With r²SCAN on r²SCAN+rVV10 geometries, we obtain for a surface O atom (bonded to Si, and to Hf of the adsorbate; 0.3 Å below the adsorbate-free surface's top heavy atom) beside the adsorbed product of the step Hf-O-H* + Sn(NMe2)4 → Hf-O-Sn(NMe2)3* + HNMe2 (earlier: HfCl4 binds at O-H and loses Cl as HCl, then H2O replaces the grafted group's Cl with OH, releasing HCl (three times)) on α-cristobalite SiO2(101) with 4.9 single silanols per nm² (coverage 0.61 per nm²) (remark: the product may have lower forms) a Bader charge of O (ground state) of -1.47 e and a Bader charge of O (with the core hole, counting its charge) of -0.83 e. Calculations on a vacancy of Hf next to interstitial H in HfZrO4 (space group Pc) (polar orthorhombic phase, Hf and Zr in alternate (001) planes, charge -1) with DFT (r2SCAN) yield a Bader charge of O (one atom 2.9 Å from the defect's centre) of -1.29 e, a Bader charge of O (one atom 3.0 Å from the defect's centre) of -1.26 e, a Bader charge of Zr (one atom 3.0 Å from the defect's centre) of 2.66 e, a Bader charge of Zr (one atom 3.1 Å from the defect's centre) of 2.66 e, a Bader charge of Zr (one atom 3.2 Å from the defect's centre) of 2.67 e and a Bader charge of Zr (one atom 3.4 Å from the defect's centre) of 2.66 e.